Calculated properties

When the point defect B_Si in HfSiO4 (I41/amd, tetragonal) (net spin 2 μB at charge +1 and 1 μB at charge 0) is calculated with hybrid DFT (HSE06) (remark: the same atoms are lower as another defect; from an extrapolated curve; such values missed their lab check), the relaxation energy in charge state +1, from the equilibrium geometry of charge state 0 is 1.08 eV and the Huang–Rhys S of the final charge state +1 after a vertical transition at the geometry of charge state 0 is 31.
We ran rev-vdW-DF2//r2SCAN+rVV10 on the reaction Ru(EtCp)2 → Ru(EtCp)* + EtCp* (dissociative adsorption) on Ru(0001) surface, no adsorbates or surface termination groups (1.01 nm² cell) (remark: not checked against measurements) and found that its reaction energy relative to the separated reactants is -3.22 eV and its reaction energy at the most stable site found, from separated reactants to product is -3.42 eV.
We ran rev-vdW-DF2 on an ordered monolayer of the thiol C8H18S (R-SH → RS* + ½ H2, R = octyl) on bare NiAl(110) surface (4.33 molecules per nm², 1 per cell) (remark: this kind of calculation missed its lab check) and found that its ML thickness (top atom of uncoated substrate to top atom of film, leaving out H) is 9.1 Å.
We ran r2SCAN+rVV10 on r2SCAN geometries on an excess Co atom in non-crystalline HfAl2O5 (charge +1, Fermi level at mid-gap, mean over cells' lowest sites) (remark: not checked against measurements; a learned potential made the glass) and found that its solution energy referenced to bulk Co is 0.79 eV and its incorporation energy relative to an isolated Co atom is -4.10 eV.
When a regular Si-O bond near the interface of SiO2 on the polar faces of GaN (1.3 Å into the amorphous SiO2 from interface 1, the Ga face, (0001), of GaN against SiO2, total charge 0, reaction: among the atoms of Si-O + HCl, a step that breaks O-H and forms O-H) is calculated with HISS (remark: one path at one site in one model; not checked against measurements), the EIS relative to neutral site + HCl(g) is -1.14 eV and the formation energy of the final state from the neutral site and gas-phase HCl is -1.39 eV.
We ran r2SCAN+rVV10 on V_O near the SiO2/4H-SiC interface, polar (0001) and (000-1) faces (5.6 Å into the amorphous SiO2 from interface 2, the C face, (000-1), of 4H-SiC against SiO2, total charge 0, reaction: Si-Si + a free H atom → Si• + H-Si, or a bridge of H) (remark: one path at one site in one model; not checked against measurements) and found that its barrier for the forward reaction is 0.11 eV, its reverse barrier is 1.19 eV and its EFS − EIS is -1.07 eV.
When interstitial ruthenium atom at the Frank partial dislocation bounding an extrinsic stacking fault in Si (Fd-3m, cubic) (Burgers vector 1/3⟨111⟩, line along ⟨110⟩, fault plane (111), core structure: 5/7 ring, with every atom fourfold, one defect per 15.4 Å of line) is calculated with HSE06 on r2SCAN geometries (remark: not checked against measurements), the ground-state charge of the core-segregated defect with EF at the middle of the band gap is 0.00 e, the thermodynamically stable defect charge state in bulk, midgap Fermi level is 0.00 e, the ε(+1/0) − E_VBM in the bulk is 0.12 eV and the ε(0/-1) − E_VBM in the bulk is 1.14 eV.
When a Nb_Hf-Sr_Hf pair in m-HfO2 (charge 0, spin 1/2, about C1 symmetry, nucleus: Hf with 7 O at 2.02 to 2.46 Å, 2.03 Å from the atom with the most spin) is calculated with hybrid DFT (HSE06) (remark: this charge is never the stable one; the isotropic part lacks core polarization), the ¹⁷⁷Hf HFC principal value Aii (lowest in magnitude) is -22.6 MHz, the ¹⁷⁷Hf HFC principal value Aii (second largest in magnitude) is -23.4 MHz and the ¹⁷⁷Hf principal hyperfine coupling constant (largest in magnitude) is -25.8 MHz.
When the band of the bend of CH bonded to two C and Hf (mixed with the C-C stretch of CH bonded to two C and Hf; the 3rd highest in wavenumber of 6 such; 2 modes per cell) at the reacting site before the step O-Hf(C5H5)(NMe2)(OH)* + H2O → O-Hf(C5H5)(OH)2* + HNMe2 (earlier: HfCp(NMe2)3 binds at O-H and loses NMe2 as HNMe2, then H2O replaces the grafted group's NMe2 with OH, releasing HNMe2) on α-cristobalite SiO2(101) with 4.9 single silanols per nm² (1.6 nm² cell) is calculated with r2SCAN+rVV10 (remark: such values missed their lab check in r2SCAN+rVV10), the intensity-weighted mean harmonic frequency is 1081 cm⁻¹.
We ran RPBE on Si diffusion along the coincidence interface of Ir(111) with N-terminated TiN(111) (matched at 16:13 surface cells, rotated by 13.9°, TiN strained by 0.8% and 0.8%) (remark: the same calculation in r2SCAN missed its lab check; an idealized interface) and found that its substitutional silicon energy relative to the most stable silicon state there is 0.00 eV, its energy difference between the substitutional Si–vacancy pair on Ir sites and the most stable state of Si there is 0.42 eV and its interstitial or interstitialcy Si defect energy, with the most stable Si state there as zero is 0.24 eV.
When O on N's site next to Zr on Al's site in wurtzite AlN (P63mc) (charge +1, spin 1/2, about Cs symmetry, nucleus: N with 4 Al at 1.90 to 2.00 Å and 1 Zr at 2.69 Å, 2.69 Å from the atom with the most spin) is calculated with hybrid DFT (HSE06), the ¹⁴N principal hyperfine coupling constant (smallest in magnitude) is 1.84 MHz, the ¹⁴N A-tensor eigenvalue of intermediate magnitude is 1.89 MHz, the principal ¹⁴N hyperfine coupling constant of largest magnitude is 4.54 MHz and the core-polarization contribution to the ¹⁴N isotropic hyperfine coupling constant is -0.26 MHz.
When a Zn atom (bonded to 4 O; 3.03 Å from the defect) at interstitial H (charge -1; as H on metal; nearest metals In at 1.8 Å, In at 1.9 Å, Zn at 3.0 Å, In at 3.2 Å and Ga at 3.2 Å) in a-In–Ga–Zn–O with cation ratio In:Ga:Zn = 3:2:1 is calculated with HSE06 on r2SCAN geometries (remark: such values missed their lab check; a learned potential made the glass; usually not the lowest form at this charge; includes a lasting rearrangement of the glass), the ⁶⁷Zn quadrupole coupling C_Q (eQV_zz/h) is 6.5 MHz.
When the gas-phase dissociation Nb(SiMe3)Cl4⁻ → NbCl4⁻ + SiMe3 is calculated with ωB97M-V//ωB97X-D3(BJ) (remark: not checked against measurements), the reaction energy for dissociation at 0 K is 1.69 eV.
When an O atom (bonded to 1 In, 2 Ga and 1 Zn; 3.51 Å from the defect) at an O vacancy (charge 0; the missing O was bonded to 1 In and 2 Zn; nearest metals Zn at 1.6 Å, In at 1.6 Å, Zn at 1.9 Å, Ga at 3.4 Å and Ga at 3.6 Å) in amorphous In-Ga-Zn oxide (In:Ga:Zn = 1:2:1) is calculated with HSE06 on r2SCAN geometries (remark: such values missed their lab check; a learned potential made the glass), the ¹⁷O C_Q is -3.26 MHz.
When a surface Ti atom (bonded to 6 O; 1.5 Å below the adsorbate-free surface's top heavy atom) beside intact adsorbed trisilylamine on hydroxylated anatase TiO2(001) surface (4.7 terminal OH/nm²) (coverage 0.78 per nm²) is calculated with HSE06 ΔSCF on r2SCAN+rVV10 geometries (remark: its lab check passed, but had no case like this; the real surface's full reconstruction is left out; less sure, as electrons probably drifted into a level that the hole pulls down; less sure for a transition metal in a compound), the ΔEB(Ti 2p3/2) relative to the substrate line is -0.23 eV.
We ran r2SCAN+rVV10 on a surface O atom (bonded to 2 H and Zn; donating an H bond to O; 0.6 Å above the adsorbate-free surface's top heavy atom) beside intact adsorbed CO2 on hydroxylated (0001) surface of wurtzite ZnO with 5.6 bridging OH groups per nm² (coverage 0.92 per nm²) (remark: the slab has an unscreened polarization field; a bond of the surface opens) and found that its minimum O–H bond length is 0.96 Å, its longest O–H bond length is 1.03 Å, its d_O-Zn is 2.06 Å and its hydrogen-bond distance from the donated H to the O acceptor is 1.56 Å.
We ran r2SCAN+rVV10 on Nb cluster with 3 atoms on Rh(111) (lowest form found, unreacted with the surface) (remark: this method missed its lab check; the slab's magnetism may be an artefact) and found that its energy released per atom when isolated adatoms aggregate into the cluster (positive if exothermic) is -0.25 eV, its energy to remove one atom from the cluster as an isolated adatom is -0.35 eV, its E/atom above the bulk metal is 0.19 eV and its energy released per atom on forming the adsorbed cluster from free gas-phase atoms (positive if exothermic) is 6.57 eV.
When a F_C-Si_C pair in 4H-SiC (P63mc, hexagonal) (in its lowest form at each charge) is calculated with DFT (r2SCAN) (remark: not checked against measurements), the relaxation volume for q = +3, EF at the VBM is 21.1 Å³, the relaxation volume (charge state +3, electron reservoir at the CBM) is 22.2 Å³, the dE_f/dε_∥ ((001) biaxial strain, tension positive, charge state +3, EF = E_VBM) is -611 meV/%, the lowest slope of formation energy vs. tensile strain among defect orientations, uniaxial stress along [100], charge +3, Fermi level at the valence band maximum is -296 meV/% and the strain coefficient of the formation energy (tension positive) for uniaxial loading along [100] with free lateral relaxation, most positive over orientations, charge +3, Fermi level at EV is -177 meV/%.
We ran ωB97M-V//ωB97X-D3(BJ) on the gas-phase dissociative ionization e⁻ + Zr(OMe)4(PH3) → Zr(OMe)3(PH3) + OCH3⁺ (rearranged) + 2 e⁻ (remark: not checked against measurements) and found that its 0 K thermochemical threshold energy is 11.94 eV.
We ran HISS on a near-interface Ga vacancy, Al2SiO5 on (0001) GaN (3.5 Å into the GaN from interface 1, the Ga face, (0001), of GaN against Al2SiO5) (remark: one site in one model; a metastable level in HSE06; includes a wider rearrangement of the stack; the same calculation in HSE06 missed its lab check) and found that its Fermi level position above the GaN VBM where the stable charge state changes between +1 and 0 is 2.52 eV.
When Si-Ge bond breaking by F⁻(aq) in SiGe modeled as a SiH2(OH)-Ge(SiH3)3 cluster (3 further explicit waters, etchant at 1 mol/L, associative path) is calculated with PBE0-D3(BJ)/SMD//B3LYP-D4 (remark: this method missed its lab check; the change with temperature is unreliable; ωB97M-V's barriers for Ge and SiGe are far above those from measured etch rates), the per-bond log10 TST rate (rate in s⁻¹) for 1 M etchant at T = 80 °C is 5.4.
When Co on Zn's site in ZnInGaO4 (R3m) (ordered model, neutral, 3 unpaired electrons, 1e20 defects/cm³, averaged over directions) is calculated with HSE06 (partly with r2SCAN force constants) + T-matrix and Boltzmann transport (remark: the same calculation in r2SCAN missed its lab check; leaves out scattering by the defect's spin or reorientation; the real, disordered material conducts heat much less well), the lattice thermal conductivity at 300 K with defect scattering from the mass difference only is 24.6 W/(m·K) and the lattice thermal conductivity at 300 K with defect scattering from force-constant changes only is 24.5 W/(m·K).
We ran rev-vdW-DF2 + harmonic transition-state theory on F out-diffusion at the Al/Ru-terminated RuAl(110) surface (the most weakly bound atom of an adsorbed layer of 5.3 F atoms/nm² (4 per cell), with the others left on the surface, from its most stable site up to 2.15 Å deep to that on the surface) (remark: not checked against measurements; almost no barrier, so only a formal rate) and found that its common logarithm of the first-order rate constant (s⁻¹) at 200 °C is 12.8, its common logarithm of the first-order rate constant (s⁻¹) at 300 °C is 12.8 and its common logarithm of the first-order rate constant (s⁻¹) at 400 °C is 12.9.
We ran HSE06 on r2SCAN geometries on an O atom (bonded to 3 In and 1 Ga at 1.88 to 2.29 Å) in amorphous In-Ga-Zn oxide (In:Ga:Zn = 3:1:1) (defect-free, quenched sample 6) (remark: such values missed their lab check; a learned potential made the glass) and found that its ¹⁷O C_Q is -2.55 MHz.